Simulation summary

## isolated tellurium adatom on an unsupported 2H-MoTe2 monolayer
rev-vdW-DF2 results
thermodynamically stable charge state with the Fermi level at mid-gap: 0.00 e

## freestanding 2H-phase WSe2 monolayer with one Se atom replaced by W under 2% in-plane biaxial compression
dielectric-dependent range-separated hybrid r2SCAN results
thermodynamically stable charge state with the Fermi level at mid-gap: 0.00 e
largest stable q (signed): 1 e
lower end of the range of stable charges: -1 e

## O on S's site in free-standing monolayer MoS2 (2H) under 4% biaxial tension
r2SCAN+rVV10 results
thermodynamically stable charge state with the Fermi level at mid-gap: 0.00 e

## N on S's site beside a vacancy of S in the same plane in free-standing monolayer 2H-WS2
rev-vdW-DF2 results
thermodynamically stable charge state with the Fermi level at mid-gap: -1 e

## O on B's site beside Cl on N's site in free-standing monolayer h-BN
HSE06 results
thermodynamically stable charge state with the Fermi level at mid-gap: 0.00 e
largest stable q (signed): 1 e
lower end of the range of stable charges: -1 e

## indium atom replacing selenium in a free-standing 2H-MoSe2 monolayer
HSE06 results
thermodynamically stable charge state with the Fermi level at mid-gap: 0.00 e
largest stable q (signed): 1 e
lower end of the range of stable charges: -1 e